Simulation summary

Q: What does PET-MAD-S 1.6 (machine-learned potential) give for Y₄GeBiSe₂ in Imma (-1% biaxial strain in the (001) plane)?
A: The volume is 26 Å³ per atom.

Task: estimate the r²SCAN result for SrPdNiBiSb in P4/nmm.
Answer: density 8.476 g/cm³, mean distance to the nearest neighbour 2.758 Å, lattice constant a 4.693 Å, lattice constant c 10.38 Å and mean distance from the Pd site to its 4 nearest neighbours 2.728 Å

Q: What does r2SCAN+rVV10+SOC give for CaIr2Sn7 in I4/mmm?
A: The volume is 23 Å³ per atom.

Q: What does GGA-PBEsol give for Ta₄Fe₅Ge in P4/mmm?
A: The formation energy is -0.2 eV per atom.